DFT results

DD-PBE0 on HSE06 geometries gives W on In's site next to a vacancy of In in InGaZnO4 (P2/m) (Ga and Zn ordered in rows, charge +2, spin 1, on the In site with 6 O at a mean 2.19 Å and the In site with 6 O at a mean 2.19 Å, about C2 symmetry, nucleus: O with 2 Ga at 1.87 to 2.20 Å and 2 Zn at 1.97 Å, 2.94 Å from the atom with the most spin, mean of 2 alike) (remark: the sign means little, as η is near 1) a ¹⁷O quadrupolar coupling constant C<sub>Q</sub> of 2.52 MHz. LDA on r²SCAN+rVV10 geometries predicts that a polar o-phase (Pca21) HfO<sub>2</sub> (101) film with 8 layers of metal ions and vacuum on both sides (polar direction c, 36 Å² surface cell with 1 H⁺ attached to the negative face and 1 OH⁻ to the positive face) (remark: not checked against measurements; sensitive to the arrangement of H) has a vacuum level offset ΔE<sub>vac</sub> (positive polar face minus negative polar face) of 0.13 eV. transition-state theory on r²SCAN+rVV10 gives the reaction O-AlMe2* + H2O → O-AlMe(OH)* + CH4 (co-reactant's ligand exchange; following O-H* + AlMe3 → O-AlMe2* + CH4; the grafted Al is bonded to one O and one OH of the surface) on hydroxylated α-cristobalite SiO<sub>2</sub>(101) with 4.9 single silanols per nm² (1.63 nm² slab cell) (remark: this method missed its lab check on barriers) a log10 of the rate in s⁻¹ per unoccupied site for gas-phase reactant at 1 Torr crossing the barrier at 200 °C of 4.9, a log10 of the rate in s⁻¹ per unoccupied site for gas-phase reactant at 1 Torr crossing the barrier at 300 °C of 4.4, a log10 of the rate in s⁻¹ per unoccupied site for gas-phase reactant at 1 Torr crossing the barrier at 400 °C of 4.0, a lg(k/s⁻¹), adsorbed state → TS, at 100 °C of 3.8, a lg(k/s⁻¹), adsorbed state → TS, at 200 °C of 5.4 and a lg(k/s⁻¹), adsorbed state → TS, at 300 °C of 6.4. RPBE//rev-vdW-DF2 gives an adlayer of atomic H on Si-terminated C54-TiSi2(111) (1.36 nm² cell) (remark: not checked against measurements; the surface itself rearranges; lies above a mixture of thinner and denser layers in rev-vdW-DF2) an adlayer formation energy per adsorbate at 6.6/nm², with gas-phase H<sub>2</sub> as the reference state of -0.07 eV, an adlayer formation energy per adsorbate at 8.8/nm², with gas-phase H<sub>2</sub> as the reference state of -0.03 eV and an adlayer formation energy per adsorbate at 11.0/nm², with gas-phase H<sub>2</sub> as the reference state of -0.01 eV. ωB97M-V with measured sublimation enthalpies and rev-vdW-DF2's formation energy of the solid gives the reaction Ni(dmap)2(g) + 2 SiH4(g) → NiSi2(s) + 2 CH3CHCHN(CH3)CH3(g) + 3 H2(g) + 2 H2O(g) (dmap: 1-dimethylamino-2-propoxide) (remark: this method missed its lab check) a Δ<sub>r</sub>H(298 K) of -1.33 eV. scalar-relativistic CCSD(T) gives a neutral Xe atom interacting with a neutral Cs atom in vacuum (lowest state found, referenced to the free atoms) (remark: not checked against measurements) an E<sub>int</sub> at R = 2.6 Å of 3.190 eV, an E<sub>int</sub> at R = 2.8 Å of 1.759 eV, an E<sub>int</sub> at R = 3 Å of 0.958 eV, an E<sub>int</sub> at R = 3.25 Å of 0.442 eV, an E<sub>int</sub> at R = 3.5 Å of 0.204 eV and an E<sub>int</sub> at R = 3.75 Å of 0.097 eV. scalar-relativistic r²SCAN predicts that a neutral He atom interacting with a neutral V atom in vacuum (lowest state found, positive when the dipole vector (− to +) points toward V) has a μ at 0.05 Å separation of 0.60 D, a μ at 0.07 Å separation of 0.79 D, a μ at 0.1 Å separation of 0.87 D, a μ at 0.125 Å separation of 0.82 D, a μ at 0.15 Å separation of 0.77 D and a μ at 0.2 Å separation of 0.71 D. r²SCAN+rVV10 gives tetragonal HfO<sub>2</sub>:Ti (P42/nmc, Ti at 6.25% of cations) (epitaxial constraint: polar phase (111), biaxial strain 0%, orientation of lowest energy for this phase, 1 SQS, Hf<sub>30</sub>Ti<sub>2</sub>O<sub>64</sub>) (remark: the tetragonal cell is distorted, and is tetragonal only on average) a ⟨Z*⟩ of Ti of 5.09 e, a ⟨Z*⟩ of Hf of 5.25 e and a ⟨Z*⟩ of O of -2.62 e.